MoOF$_4$* → MoOF$_3$* + F* on Mo(110) already carrying 10.7 × 10¹⁴ H adatoms/cm², 1.12 nm² cell
functional: harmonic transition-state theory on r2SCAN+rVV10//rev-vdW-DF2
remark: the same calculation in rev-vdW-DF2 missed its lab check on clean surfaces' barriers; the saddle is mainly another motion than the bond's breaking; may be too fast, as any rise to the separated fragments isn't counted
log10 of the forward rate constant in s⁻¹ (200 °C): 8.7
log10 of the forward rate constant in s⁻¹ (300 °C): 9.5
log10 of the forward rate constant in s⁻¹ (400 °C): 10.1
log10 of the reaction probability per collision from the gas (300 °C, if the layer doesn't block it): 0.0

surface reaction CHCCHCH(O)CCHC_ads → CHCCH(O)CHCCH_ads + C$_{ads}$ over Rh(100)
functional: harmonic transition-state theory on optB88-vdW//rev-vdW-DF2
remark: the same calculation in rev-vdW-DF2 missed its lab check on barriers
log10 of the forward rate constant in s⁻¹ (200 °C): 2.8
log10 of the forward rate constant in s⁻¹ (300 °C): 4.6
log10 of the forward rate constant in s⁻¹ (400 °C): 5.9
log10 of the backward rate constant in s⁻¹ (300 °C, per site at unit coverages): -3.4